First-principles data

- Ruddlesden–Popper Sr3Ti2O7 [I4/mmm], (001) surface: r²SCAN γ_surf 0.73 J/m^2
- TcNi [P4/mmm], (101) surface: r²SCAN γ_surf 2.40 J/m^2